Crystal, System, Method, Mean length of its O-Ga bonds to the surface (before the kick) [Å], pre-kick Bader charge of the kicked O [e], pre-recoil average Bader net charge of the gallium atoms bonded to it [e]
rearranged form of bare β-Ga2O3(010), "recoil ejection of O from the surface, kick along the outward normal to the O atom, which has 2 O-Ga bonds to the surface and is outermost, 1.37 nm² cell at 0 K", r2SCAN meta-GGA, 1.83, -1.18, 1.87